DFT results

LuCo3B2 (lutetium cobalt boride) (space group P6/mmm, #191) by DFT-r2SCAN -> width of the photon-energy range with hyperbolic dispersion 0.00 eV, average interband ε₂ between 800 and 2500 nm 35
La2MnAuC (lanthanum manganese gold carbide) (space group P4/mmm, #123) by DFT-r2SCAN -> width of the photon-energy range with hyperbolic dispersion 0.00 eV, average interband ε₂ between 800 and 2500 nm 28